Computed values

[GGA-PBEsol] Cu2NiCo (P-6m2), Fe incorporated on the Ni sublattice (Fe_Ni), 1 of 9 replaced: lattice constant a = 2.463 Å, lattice constant c = 8.284 Å, mean distance from the doped site to its 12 nearest neighbours = 2.486 Å, change in volume per atom = 0.292 %
[PET-OMat-S (machine-learned potential)] Zn4Mg8Sr (C2/m), neutral Mg interstitial (Mg_i), relative to the pure elements, supercell of 26 atoms: defect formation energy = 1.1 eV
[PBE0] Al4Te3S3 (Cm): theoretical band gap = 3.9 eV
[SevenNet-0 (machine-learned potential)] Zn3CdSe2Te2 (P3m1): bulk modulus = 44 GPa
[DFT-LDA] TlK2PO4 (Imm2), (100) slab, 11.3 Å thick film: electron affinity = 1.4 eV
[HSE] RhNaS2 (P-3m1), (11-20) slab, 10.8 Å thick film: electron affinity = 4.0 eV
[GGA-PBEsol] AuPd3Ca2 (R-3m), neutral H in an interstitial position (H_i), relative to the pure elements, supercell of 24 atoms: defect formation energy = 0.0 eV
[HSE] Nb4Ti (C2/m), (100) slab, 6.7 Å thick film: work function = 3.5 eV